DFT results

Calculations on the dissociation of adsorbed N2O into adsorbed N2 and O on CO-precovered Ru(0001) (7.9 CO per nm²) (1.02 nm² surface supercell) with rev-vdW-DF2 (remark: not checked against measurements) yield a ΔrE for separately adsorbed species of -2.83 eV.
Calculations on CH2C(ads) → CHC(ads) + H(ads) on the Mo(110) surface with rev-vdW-DF2 (remark: not checked against measurements) yield a ΔrE for separately adsorbed species of -0.94 eV.